Calculations on the point defect Ta$_{Nb}$ in niobium molybdenum sulfide NbMoS$_4$ (space group P$\bar{6}$m2, No. 187) (1 in every 4 substituted) with GFN1-xTB (tight binding) yield a near-Fermi-level density of states (DOS, window half-width ≈ 0.4 eV) of 0.455 states/eV per atom. Calculations on Hf$_2$TiCN$_2$ (space group P3m1, No. 156) with r²SCAN yield a near-Fermi-level density of states (DOS, window half-width ≈ 0.4 eV) of 0.278 states/eV per atom. Calculations on the barium strontium silicide BaSrSi$_4$ (space group P$\bar{3}$m1, No. 164) with GGA-PBE yield a near-Fermi-level density of states (DOS, window half-width ≈ 0.4 eV) of 0.274 states/eV per atom. With SCAN, we obtain for the point defect Sb$_{Si}$ in NbTi$_3$Si$_2$Ge$_2$ (space group Pmmm, No. 47) (25% Sb doping) a near-Fermi-level density of states (DOS, window half-width ≈ 0.4 eV) of 0.499 states/eV per atom. With RPBE, we obtain for a neutral H interstitial in W3MoSi8 (space group C2/m) (36-atom cell) a near-Fermi-level density of states (DOS, window half-width ≈ 0.4 eV) of 0.131 states/eV per atom. With PBE+rVV10L, we obtain for the hafnium titanium silicide HfTiSi$_2$ (space group Pmn2$_1$, No. 31) a near-Fermi-level density of states (DOS, window half-width ≈ 0.4 eV) of 0.358 states/eV per atom. Calculations on the point defect Nb$_{Zr}$ in HfZrSe$_3$Te (space group Pm, No. 6) (1 in every 4 substituted) with r2SCAN+D3(BJ) (remark: doubtful) yield a near-Fermi-level density of states (DOS, window half-width ≈ 0.4 eV) of 0.238 states/eV per atom. With r²SCAN, we obtain for As substituting for Si (next to 1 Ni, 5 Pt and 2 Si) in NiPt3Si4 (space group Pm) (6.25% As) a near-Fermi-level density of states (DOS, window half-width ≈ 0.4 eV) of 0.276 states/eV per atom. With WC, we obtain for the point defect Ti$_{Sn}^{×}$ in intermetallic Ti$_4$Mo$_2$AlSn (space group R$\bar{3}$m, No. 166) (32-atom supercell) a near-Fermi-level density of states (DOS, window half-width ≈ 0.4 eV) of 0.850 states/eV per atom. Calculations on the point defect Si$_{Ni}^{×}$ in scandium nickel silicide ScNi$_2$Si$_2$ (space group I4/mmm, No. 139) (25-atom supercell) with DFT-LDA yield a near-Fermi-level density of states (DOS, window half-width ≈ 0.4 eV) of 0.524 states/eV per atom. With GGA-PBE, we obtain for Hf$_2$TiSe$_4$Te$_2$ (space group P3m1, No. 156) (remark: doubtful) a near-Fermi-level density of states (DOS, window half-width ≈ 0.4 eV) of 0.227 states/eV per atom. Calculations on the point defect Ta$_{Nb}$ in a sheet of NbSSe (doped with 8.33% tantalum, biaxially strained in-plane by +1%) with GFN1-xTB (tight binding) yield a near-Fermi-level density of states (DOS, window half-width ≈ 0.4 eV) of 0.933 states/eV per atom. With GGA-PBE, we obtain for the titanium aluminum gallium oxide TiAlGa$_2$O$_6$ (space group R3, No. 146) (remark: doubtful) a near-Fermi-level density of states (DOS, window half-width ≈ 0.4 eV) of 0.331 states/eV per atom and a spin polarisation near the Fermi level of 95.38 %. Calculations on TaMoSSe$_3$ (space group P3m1, No. 156) with SCAN (remark: doubtful) yield a near-Fermi-level density of states (DOS, window half-width ≈ 0.4 eV) of 0.360 states/eV per atom. With GFN1-xTB (tight binding), we obtain for the point defect V$_{C}^{×}$ in CSi$_7$ (space group Amm2, No. 38) (32-atom supercell) a near-Fermi-level density of states (DOS, window half-width ≈ 0.4 eV) of 0.325 states/eV per atom. With r²SCAN, we obtain for the point defect Pb$_{Co}$ in NiCo$_2$S$_4$ (nickel cobalt sulfide) (space group I4$_1$/amd, No. 141) (1 in every 8 substituted) a near-Fermi-level density of states (DOS, window half-width ≈ 0.4 eV) of 0.570 states/eV per atom.